First-principles data

[LAK on r²SCAN geometries] amorphous oxide with a metal composition of In:Ga:Zn = 4:2:3, Zn atom (bonded to 4 O; to 5 O without the defect; 3.96 Å from the defect) at interstitial H (charge -1; as a hydroxyl; nearest metals In at 2.3 Å, Zn at 2.5 Å, In at 2.6 Å, Zn at 2.8 Å and In at 2.9 Å) (remark: such values missed their lab check; a learned potential made the glass; metals trap two of the electrons, and in HSE06 such forms are almost never as stable as charge +1; includes a lasting rearrangement of the glass; the sign means little, as η is near 1): electric quadrupole interaction constant C_Q(⁶⁷Zn) = -19.4 MHz
[r²SCAN+rVV10//rev-vdW-DF2] MoF5 adsorbed on Mo(110) (remark: the same calculation in rev-vdW-DF2 missed its lab check; some starts fell apart, so it may be short-lived): ΔE_ads (negative for stable adsorption) = -4.52 eV, E_form (ref. Mo(s), HF(g), H2(g)) = -5.37 eV